Q: What does DFT (LDA) give for a (11-20) film of Ga2PSb (about 8 Å thick, with Bi for the outermost Sb)?
A: The electron affinity is 3.98 eV.

Task: estimate the DFT-PBE result for SrCaTi$_{2}$O$_{6}$(100) [I$\bar{4}$2m, #121] (10.8 Å thick film).
Answer: electron affinity 3.75 eV

Task: estimate the HSE06@PBE result for a (110) thin film of gallium(III) arsenide (approximately 10 Å thick, with Sb on the outermost As sites).
Answer: electron affinity 3.87 eV

Task: estimate the DFT (r2SCAN) result for the (100) surface of InAl2Sb3 [I-4m2] (6.7 Å film).
Answer: electron affinity 4.70 eV